DFT results

| formula | space group | theory | ρ [g/cm³] | mean nearest-neighbour distance [Å] | cell length a [Å] | c lattice constant [Å] | average Ru-site bond length (first coordination sphere) [Å] |
|---|---|---|---|---|---|---|---|
| TiBiRu2O6 | R3 | PBE | 7.688 | 2.027 | 5.218 | 15.25 | 2.105 |